Simulation summary

[r2SCAN+rVV10] a free-standing (100) film of 6 cation layers cut from antipolar orthorhombic (Pbca) ZrO2, indexed on a 10.1 × 5.3 × 5.1 Å cell, in-plane lattice relaxed, with areas as cut, bare (remark: not checked against measurements): mean Bader charge of the cations in cation layer 1, counted inward from the surface and averaged over the two faces = 2.59 e, mean Bader charge of the cations in cation layer 2, counted inward from the surface and averaged over the two faces = 2.67 e, mean Bader charge of the cations in cation layer 3, counted inward from the surface and averaged over the two faces = 2.68 e
[r2SCAN+rVV10] free-standing HfO2 slab (parent phase: monoclinic P21/c, orientation: (010), cation layers: 6), uncapped, lattice free to relax in plane, pre-relaxation areas (remark: not checked against measurements): mean Bader charge of the cations in cation layer 1, counted inward from the surface and averaged over the two faces = 2.60 e, mean Bader charge of the cations in cation layer 2, counted inward from the surface and averaged over the two faces = 2.64 e, mean Bader charge of the cations in cation layer 3, counted inward from the surface and averaged over the two faces = 2.65 e